| Formula | Case | Theory | Partial charge on Mo from IAO population analysis [e] | Total IAO partial charge on 1-hydroxyethane-1,1-diphosphonate [e] | Average H2O ligand charge (IAO) [e] | Intrinsic atomic orbital (IAO) partial charge of the oxo ligand [e] | OH ligand charge (IAO) [e] | q_IAO(most positive H) [e] |
|---|---|---|---|---|---|---|---|---|
| [MoO(C₂H₆O₇P₂)(OH)(H₂O)₂] in aqueous solution | distorted octahedral, doublet, ligand bound by 2 phosphoryl O, protonated at alcohol O and phosphoryl O ×2; ligand, in any protonation state: 1-hydroxyethane-1,1-diphosphonate | ωB97M-V/SMD//B3LYP-D4 with no outer waters | 1.82 | -1.31 | 0.17 | -0.48 | -0.37 | 0.457 |